- BaP2HfO6 (space group R-3): r2SCAN meta-GGA density 5.268 g/cm³, mean distance to the nearest neighbour 1.767 Å, lattice constant a 5.046 Å, mean distance from the P site to its 3 nearest neighbours 1.585 Å
- AgAlTe4Zr (space group I-4): MACE-MPA-0 (machine-learned potential) (remark: without LO-TO splitting) top optical phonon 250 cm-1